DFT results

(101)-oriented α-cristobalite SiO₂ with 4.9 single surface silanol groups per square nanometer, etch step (*O)3Hf(OH) + HF(g) + H2O(g) → (*O)3HfF + H2O(g) + H2O(g) (HF replacing OH, with H2O as the proton's relay; Hf in place of the reacting Si atom), 1.63 nm² cell by HSE06-D3(BJ)//r2SCAN+rVV10 with a ωB97M-V cluster correction (remark: not checked against measurements; a lower adsorbed state, with the proton already passed, may exist) => co-adsorption energy of both molecules before reaction (negative if bound) -1.68 eV